First-principles data

According to r2SCAN+rVV10, tetragonal (P42/nmc) HfO2 with Sr on 3.12% of the cation sites and compensating vacancies on 1.56% of the O sites (clamped to the polar phase's (001) plane at -2% biaxial strain, in its own lowest orientation, one quasi-random Hf31SrO63 cell) (remark: the tetragonal cell is distorted, and is tetragonal only on average) has a unit-cell volume per cation site of 32.54 Å³ and a mean of the two in-plane normal stresses (positive in tension) of -9.5 GPa.